First-principles data

At the r2SCAN level, AlZr3C2 MAX phase shows a volume of 16.0 Å³/atom.
At the PBEsol level, Rh6B2Sn5 [P-62m] shows a density of states within about 0.4 eV of the Fermi level of 0.307 states/eV per atom.
According to LDA, In2GaN3 [P3m1] has a volume of 13.9 Å³/atom.
At the r2SCAN level, SrCaZrTiO6 [F-43m] (remark: doubtful: it includes the strain energy of another functional's geometry) shows a formation energy of -3.48 eV/atom.